{"compound": "Cs2AgAuS2", "space_group": "P-6m2, hexagonal", "system": "P-6m2 order with 0% unlike pairs", "method": "HISS+SOC", "calculated electronic band gap [eV]": 0.71}
{"compound": "ZrIrSn", "space_group": "P-62m, hexagonal", "method": "MN15-L", "calculated electronic band gap [eV]": 0.00}